DFT results

PBEsol run on YSc₂Sn₄ (space group Immm, No. 71) (remark: without LO-TO splitting) finished: top zone-centre optical mode = 234 cm^-1
MEAM (force field) run on Cr5Ni (space group Cmmm) (remark: without LO-TO splitting) finished: top zone-centre optical mode = 281 cm^-1
PET-OMat-S (machine-learned potential) run on NiPtAg12 (space group P-1) (remark: without LO-TO splitting) finished: top zone-centre optical mode = 176 cm^-1
PET-OMAD-S+D3(BJ) (machine-learned potential) run on C₆H₆BrN (space group P2₁/m, No. 11) (remark: without LO-TO splitting) finished: top zone-centre optical mode = 3113 cm^-1
PET-OMAD-S (machine-learned potential) run on In₂Sb₅ (space group R-3m, No. 166) (remark: without LO-TO splitting) finished: top zone-centre optical mode = 102 cm^-1
SevenNet-l3i5+D3(BJ) (machine-learned potential) run on C₁₆H₁₅ (space group P-1, No. 2) (remark: without LO-TO splitting) finished: top zone-centre optical mode = 3135 cm^-1
MACE-MPA-0 (machine-learned potential) run on Pd₃Si₄ (space group R-3m, No. 166) (remark: without LO-TO splitting) finished: top zone-centre optical mode = 330 cm^-1
MACE-MPA-0 (machine-learned potential) run on Cr₇Ga₃ (space group C2/m, No. 12) (remark: without LO-TO splitting) finished: top zone-centre optical mode = 276 cm^-1
PET-OMat-S (machine-learned potential) run on FeSnPb (space group Ima2, No. 46) (remark: without LO-TO splitting) finished: top zone-centre optical mode = 169 cm^-1
PBEsol run on Nb₄Al₃Mo₂ (space group P-3m1, No. 164) (remark: without LO-TO splitting) finished: top zone-centre optical mode = 329 cm^-1
SevenNet-0 (machine-learned potential) run on TiNiCu₄Al₂ (space group Pmmm, No. 47) (remark: doubtful: it relaxed to a cell whose proportions differ from the given one's by over 8%; without LO-TO splitting) finished: top zone-centre optical mode = 387 cm^-1
MACE-MPA-0 (machine-learned potential) run on Na2CuSbS4 (space group Amm2) (remark: doubtful: it relaxed to a cell whose proportions differ from the given one's by over 8%; without LO-TO splitting) finished: top zone-centre optical mode = 305 cm^-1
AM05 run on Pt₂Tl₃ (space group P-3m1, No. 164) (remark: without LO-TO splitting) finished: top zone-centre optical mode = 150 cm^-1
MACE-MPA-0 (machine-learned potential) run on TiV₂Co (space group Immm, No. 71) (remark: without LO-TO splitting) finished: top zone-centre optical mode = 263 cm^-1
HSE06+D3(BJ) run on C₁₈H₁₀F₃NO₆S₄ (space group P-1, No. 2), pressure: 1 GPa (remark: doubtful: the cell isn't fully relaxed; without LO-TO splitting) finished: top zone-centre optical mode = 3247 cm^-1
PET-OMat-S (machine-learned potential) run on MnCo₂Fe₉ (space group P4/mmm, No. 123) (remark: without LO-TO splitting) finished: top zone-centre optical mode = 258 cm^-1
PET-OMat-S (machine-learned potential) run on CoAgAl₆ (space group R-3, No. 148) (remark: without LO-TO splitting) finished: top zone-centre optical mode = 373 cm^-1
PET-OMat-S (machine-learned potential) run on NbCrW (space group P-4m2, No. 115) (remark: without LO-TO splitting) finished: top zone-centre optical mode = 354 cm^-1
PBEsol run on LaCu₃O₄ (space group Pm-3n, No. 223) (remark: without LO-TO splitting) finished: top zone-centre optical mode = 553 cm^-1
PBEsol run on Ti₃MoCo₂Cu₂ (space group P4mm, No. 99) (remark: without LO-TO splitting) finished: top zone-centre optical mode = 306 cm^-1
PBEsol run on Mo₃Rh (space group Pm-3n, No. 223) (remark: without LO-TO splitting) finished: top zone-centre optical mode = 280 cm^-1
vdW-DF-cx run on MgIn₂ (space group I4/mmm, No. 139), +1.5% strain applied along the [110] axis (remark: doubtful: the differences between the cells may be largely numerical noise or rounding; without LO-TO splitting) finished: top zone-centre optical mode = 188 cm^-1
PET-OMat-S (machine-learned potential) run on Ga₂TeS (space group P4/mmm, No. 123) (remark: without LO-TO splitting) finished: top zone-centre optical mode = 195 cm^-1
PET-OMat-S (machine-learned potential) run on Pd6NiIn2 (space group C2/m) (remark: without LO-TO splitting) finished: top zone-centre optical mode = 189 cm^-1